DFT results

the (11-20) C2HfS2Sc3 surface (space group P3m1) (film thickness 5.1 Å) was studied in HISS (remark: doubtful), where its DOS near EF (about ±0.2 eV) equals 0.303 states/eV per atom.
A (110) film of YAlSi (about 7 Å thick (on the ordered crystal's own axes)) was studied in SOGGA, where its DOS near EF (about ±0.2 eV) equals 0.451 states/eV per atom.
Within HSE06+D3(BJ), S2Se4Sn2Ta (space group C2/m) is found to have a DOS near EF (about ±0.2 eV) of 0.106 states/eV per atom.
The (100) surface of Fe3N2 (space group Pnma) (8.5 Å film) was studied in HISS, where its DOS near EF (about ±0.2 eV) equals 0.055 states/eV per atom, its spin polarization P close to the Fermi level equals -7.37 % and its largest local magnetic moment (spin contribution) equals 3.374 μ_B.
Within DFT-PBEsol, the (100) CuAl2-type NiTa2 surface (space group I4/mcm) (film thickness 12.3 Å) is found to have a DOS near EF (about ±0.2 eV) of 1.069 states/eV per atom.
Within DFT-r2SCAN, the (11-20) intermetallic SrNiCu2 surface (space group R-3m) (film thickness 8.2 Å) is found to have a DOS near EF (about ±0.2 eV) of 0.502 states/eV per atom.
Within DFT-r2SCAN, intermetallic Au3Zn (space group P-6m2) is found to have a DOS near EF (about ±0.2 eV) of 0.295 states/eV per atom and a Fermi velocity averaged over the Fermi surface of 10.04 10⁵ m/s.
Within AM05, the (100) intermetallic Zr3CoBi surface (space group P2_1/m) (film thickness 13.5 Å) is found to have a DOS near EF (about ±0.2 eV) of 0.963 states/eV per atom.
Within vdW-DF3-opt2, the (100) B2CNi2Sc surface (space group I4/mmm) (film thickness 5.0 Å) is found to have a DOS near EF (about ±0.2 eV) of 0.648 states/eV per atom.
the (100) intermetallic Ba2Mg6In surface (space group C2/m) (film thickness 5.3 Å) was studied in HISS, where its DOS near EF (about ±0.2 eV) equals 0.706 states/eV per atom.
Within DFT-PBEsol, intermetallic ScIrSn (space group P-62m) is found to have a DOS near EF (about ±0.2 eV) of 0.556 states/eV per atom.
the (100) intermetallic Pt4Cu3Sn surface (space group I4/mmm) (film thickness 10.0 Å) was studied in optB88-vdW (remark: doubtful), where its DOS near EF (about ±0.2 eV) equals 0.504 states/eV per atom.
intermetallic ScTi2Fe3 (space group P4/mmm) was studied in optPBE-vdW, where its DOS near EF (about ±0.2 eV) equals 0.625 states/eV per atom.
Within DFT-PBEsol, a slab cut parallel to the (100) plane of palladium nickel phosphide (PdNiP) (around 14 Å in thickness, indices relative to the ordered structure's axes, outermost Ni exchanged for Pt) is found to have a DOS near EF (about ±0.2 eV) of 0.414 states/eV per atom.
The (100) surface of CaNbO3 (space group Pnma) (5.6 Å film) was studied in DFT-PBEsol, where its DOS near EF (about ±0.2 eV) equals 0.442 states/eV per atom.
Within DFT-HSE06, TiRh2Al3 (space group P4/mmm) is found to have a DOS near EF (about ±0.2 eV) of 0.312 states/eV per atom.
the (010) intermetallic La3Au4Sn2 surface (space group C2/m) (film thickness 9.4 Å) was studied in DFT-r2SCAN, where its DOS near EF (about ±0.2 eV) equals 0.469 states/eV per atom.
Within DFT-HSE06, a (100) slab of calcium rhodium gallium germanide (CaRh2GaGe) (space group I4mm) (film thickness 10.4 Å) is found to have a DOS near EF (about ±0.2 eV) of 0.411 states/eV per atom.
Within vdW-DF3-opt2, the (110) surface of Sc3Ir2Sn (space group P4/mmm) (8.8 Å film) is found to have a DOS near EF (about ±0.2 eV) of 0.646 states/eV per atom.
Within HSE12+SOC, the (001) intermetallic YAl surface (space group Cmcm) (film thickness 4.4 Å) is found to have a DOS near EF (about ±0.2 eV) of 0.951 states/eV per atom.
The (001) surface of Hf2CoAu (space group P21/m) (12.2 Å film) was studied in DFT-HSE06, where its DOS near EF (about ±0.2 eV) equals 0.455 states/eV per atom.
Within MS-B86bl, the (100) intermetallic Zr3Ga3Al surface (space group C2/m) (film thickness 9.7 Å) is found to have a DOS near EF (about ±0.2 eV) of 0.442 states/eV per atom.
Within DFT (LDA), intermetallic CaAuInGa (space group Cmc2_1) is found to have a DOS near EF (about ±0.2 eV) of 0.329 states/eV per atom.
Within DFT-HSE06, the (100) surface of Pd8Cu2In (space group C2/m) (6.6 Å film) is found to have a DOS near EF (about ±0.2 eV) of 0.420 states/eV per atom.